DFT-HSE06 gives a Si atom (bonded to 1 N at 1.63 Å and 3 O at 1.64 to 1.67 Å; 1.6 Å from the defect's centre; 2.2 Å into the amorphous SiO2 from the interface) at an N dangling bond (backed by two Si) (charge -1; 1.8 Å into the amorphous SiO2 from the interface) in a stack of (001) silicon with a nitrided SiO2 dielectric (remark: one small model of the interface) a Si IAO charge (ground state) of 1.68 e.
DFT-HSE06 gives a Si atom (bonded to 4 C at 1.88 to 1.89 Å; 6.4 Å into the 4H-SiC from the interface at the C face (000-1) of 4H-SiC) in a stack of SiO2 on the polar faces of 4H-SiC (model 2) (remark: one small model of the interface) a Si IAO charge (ground state) of 1.05 e.